- (101) tetragonal USbTe surface [P4/nmm, No. 129], top layer Te, then Sb: r2SCAN+rVV10 local magnetic moment of the topmost U atoms 2.71 μB
- (10-10) hexagonal Ba3Fe2PtO9 surface [P63mc, No. 186], top layer half a layer of Ba2Fe2, then O: r2SCAN surface energy per unit area 1.04 J/m^2
- beta-Ga2O3 [C2/m], Be on Ga's site next to N on O's site: HSE06 (remark: the host may rearrange around Be_Ga–N_O(+3)) complex binding energy (Be_{Ga}⁰ + N_{O}³⁺ -> (Be_{Ga}–N_{O})³⁺, isolated defects minus complex) 2.16 eV
- Ca2PtRhO6 [C2/m], (001) surface, ending in O over Rh: r2SCAN workfunction 5.74 eV
- TaNiGe [Pnma], (100) surface, ending in Ta over Ni: r2SCAN workfunction 4.18 eV
- orthorhombic CrF5 (chromium pentafluoride) [Pbcm, No. 57], (010) surface plane, top layer half a layer of F, then F, from the bulk band edges: r2SCAN+U+rVV10 EA 8.32 eV
- CsCl-type RuSi [Pm-3m], dilute B solute on Si's site: r2SCAN enthalpy of solution at saturation 0.99 eV, ΔV -1.6 Å³ per solute atom
- (112) orthorhombic YCr2SiC surface [Cmcm, No. 63], top layer Cr, then Si: r2SCAN directionally averaged tensile surface stress 0.6 N/m
- monoclinic AgZnGaTe3 [Cm, No. 8], Zn-on-Ag antisite defect, in the growth that favours it most: r2SCAN+rVV10 with HSE06 band edges ΔE_f(q = +1) with the Fermi energy at the VBM -0.02 eV, ΔE_f(q = 0) with the Fermi energy at the VBM 0.94 eV
- (01-12) rhombohedral AuScO2 surface [R-3m, No. 166], top layer O, then AuSc: r2SCAN change in distance of the outermost O atoms from the slab midplane on relaxation -0.11 Å
- cubic scandia [Ia-3, No. 206], H interstitial defect: HSE06 metastable trap level E_t − E_v (+/0) 5.40 eV, metastable trap depth E_c − E_t (+/0) 0.30 eV, metastable trap level E_t − E_v (0/-) 2.19 eV, metastable trap depth E_c − E_t (0/-) 3.51 eV
- ScVTe2O8 [P21/c], Sb on Te's site, site 4e at 0.21 0.66 0.07: HSE06 trap level E_t − E_v (+/-) 1.51 eV, trap depth E_c − E_t (+/-) 2.49 eV